First-principles data

| Compound | System | Theory | Remark | Result |
|---|---|---|---|---|
| neutral Cu atom interacting with a neutral Sr atom in vacuum | lowest electronic state found, positive if the Sr end is positive | scalar-relativistic r2SCAN | - | dipole at 2 Å internuclear separation 1.39 D; dipole at 2.2 Å internuclear separation 1.57 D; dipole at 2.4 Å internuclear separation 1.94 D |
| gaseous MnCl(CO)5 | name: pentacarbonylchloromanganese | ωB97M-V//ωB97X-D3(BJ) | - | Mn 3d character of the vertically ionized orbital 70 %; Cl 3p character of the vertically ionized orbital 15 %; O 2p character of the vertically ionized orbital 9 %; C 2p character of the vertically ionized orbital 6 %; RMS radius of the vertically ionized orbital 1.6 Å |
| α-cristobalite SiO2(101) surface with 4.9 single silanol groups per nm² | O atom (in C8H13HfO; bonded to C and Hf; accepting an H bond from O) of the adsorbed product of the step O-H* + Hf(MeCp)2Me(OMe) → O-Hf(MeCp)Me(OMe)* + MeCpH, coverage 0.61 per nm² | PBEsol ΔSCF on r2SCAN+rVV10 geometries | its lab check passed, but had no case like this; the product may have lower forms | O 1s core ionization energy (relative to the vacuum level of the surface with no adsorbate, calibrated using one experimental peak) 537.35 eV; O 1s relative binding energy (substrate line set to zero) -0.59 eV |
| scandium-doped ZrO2, monoclinic P21/c polymorph, 6.25% cation-site substitution, 1.56% of O sites vacant as compensation | clamped to the polar phase's (001) plane at -1% biaxial strain, in its own lowest orientation, one quasi-random Zr30Sc2O63 cell | DFT-LDA | not checked against measurements | mean static k value at fixed strain 18.6; static ε_zz at fixed strain, z along the film normal, the long axis along z and the twofold axis normal to z 15.8; orientationally averaged ε_∞ 5.26; minimum principal static dielectric constant (clamped, constant strain) 15.7; second-largest principal static permittivity at constant strain 19.5; largest principal static dielectric constant at fixed strain 20.4 |
| O at an interstitial site in amorphous In-Ga oxide (In:Ga = 1:2 at. ratio) | at a site where it rests at charge 0 as a peroxide ion, with O bonded to Ga at 1.90 Å, Ga at 1.97 Å, and O bonded to In at 2.15 Å, In at 2.26 Å | DD-PBE0 | a learned potential made the glass; not checked against measurements, and a related check on crystals missed; a single hole may be bound too weakly; one site in one model | trap depth E_c − E_t (0/-) 1.29 eV; trap depth E_c − E_t (-/2-) 2.07 eV; trap level E_t − E_v (0/-) 2.71 eV; trap level E_t − E_v (-/2-) 1.93 eV |
| V_O–2H complex near the interface of m-HfO2(001) on a-SiO2 | 1.5 Å into the monoclinic HfO2 from interface 1 | HSE06 hybrid DFT | one site in one model | total spin magnetic moment (q = -2) 0.00 μB |
| interstitial H in amorphous In-Ga-Zn-O with an In:Ga:Zn atomic ratio of 10:1:1 | 177-atom sample no. 3, Fermi level at the conduction band minimum, against ½H2 | DD-PBE0 | a learned potential made the glass; the activation energy is too high, to judge by measurements | sum of the lowest formation energy and the long-range migration barrier, charge +1 0.01 eV |
| a-HfO2 (6.7 OH/nm²) | reaction O-H* + Hf(NMe2)4 → O-Hf(NMe2)3* + HNMe2 (Hf(NMe2)4 = tetrakis(dimethylamido)hafnium), 1.19 nm² cell, gas at 10 Pa | transition-state theory on rev-vdW-DF2//r2SCAN+rVV10 | this method missed its lab check on sticking probabilities; a lower path may exist; one patch of a glass that a learned potential made; with estimated vibrations | log10 of the rate constant of the reverse reaction in s⁻¹ at 250 °C 3.3; log10 of the reactive sticking probability at 250 °C 0.0 |
| amorphous Si3N4 with 4.3 NH2 and 4.3 NH per nm² | bis(cyclopentadienyl)ruthenium adsorbed, 1.16 nm² cell, gas at 10 Pa | transition-state theory on r2SCAN+rVV10 | not checked against measurements; one patch of a glass that a learned potential made; the slab has a lower form | log10 θ_eq of the intact molecule at 250 °C, neglecting reactions -5.6 |
| thermal ALD of TiSi2 on Si-terminated C49-TiSi2(021) (axes a < c < b) from Ti(N(CH3)2)4, then SiH3N(CH3)2 | doses: 10 Pa for 2 s then 100 Pa for 10 s, with 5 s purges | a mean-field microkinetic model on RPBE//rev-vdW-DF2 (worse than guessing on published processes) | this model missed its lab check; the model has no sink for the precursor's carbon, so any that stays limits growth; no growth of TiSi2; that may be false, as this functional puts deposition too far uphill; not yet steady | net Si deposition per ALD cycle at 300 °C 0.013 atoms/nm²; net Ti deposition per ALD cycle at 300 °C 0.00 atoms/nm²; net Si deposition per ALD cycle at 400 °C 0.024 atoms/nm²; net Ti deposition per ALD cycle at 400 °C 0.00 atoms/nm² |
| amorphous In-Ga-Zn oxide (In:Ga:Zn = 4:1:1) | Zn atom (bonded to 4 O; 3.31 Å from the defect) at interstitial H (charge -1; as H on metal; nearest metals In at 1.8 Å, In at 2.5 Å, In at 2.9 Å, Zn at 3.3 Å and Zn at 3.5 Å) | r2SCAN meta-GGA | not checked against measurements; a learned potential made the glass; usually not the lowest form at this charge; includes a lasting rearrangement of the glass; without the cell's charged background, about 0.2 eV higher per unit of positive charge; with the core hole its sign may differ | initial-state Zn 1s core-level binding energy shift relative to the Zn average in the defect-free film -0.26 eV; initial-state chemical shift of the Zn 1s XPS binding energy from the same atom's defect-free value -0.62 eV |
| Cl occupying the oxygen site in amorphous 1:3:2 In-Ga-Zn oxide | mean over sites, Fermi level at the conduction band minimum, against ½Cl2 and ½O2 | HSE06 (relaxed in HSE06) | a learned potential made the glass; not checked against measurements; some of its traps are shallow in r2SCAN, and may ionise in a larger cell | formation energy in charge state -1 2.90 eV |